Calculated properties

BLYP run on HfO8Zr3 (Immm) (remark: doubtful: it includes the strain energy of another functional's geometry) finished: formation energy = -3.64 eV per atom
PBE+D3 run on CdSe2Zn (P3m1) (remark: doubtful: it includes the strain energy of another functional's geometry) finished: formation energy = -0.62 eV per atom
GGA-PBE run on CdMgTe6Zn4 (C2) (remark: doubtful: it includes the strain energy of another functional's geometry) finished: formation energy = -0.52 eV per atom
AM05 run on O6PbSc2Zr (I-42m) (remark: doubtful: it includes the strain energy of another functional's geometry) finished: formation energy = -2.76 eV per atom